Simulation summary

formula, theory, shortest bond from adsorbate C to surface Mo [Å], shortest bond from adsorbate H to surface Mo [Å], shortest bond from adsorbate O to surface Mo [Å], longest C-C bond length within the adsorbate [Å], C-O bond length within the adsorbate [Å]
CH3CH(CH2)OH on Mo(110), rev-vdW-DF2, 2.31, 2.12, 2.32, 1.52, 1.52